Simulation summary

Within DFT-r2SCAN, Zn at the Σ = 9 (221)[1-10] symmetric tilt grain boundary in bcc Mo (substituting for Mo, 1.12 solute atoms per nm²) is found to have a minimum Zn-Mo distance of 2.44 Å, a Bader charge qB of the Zn impurity of -0.43 e and an extra boundary-normal displacement of the grains compared with the clean boundary (positive = expansion) of -0.03 Å.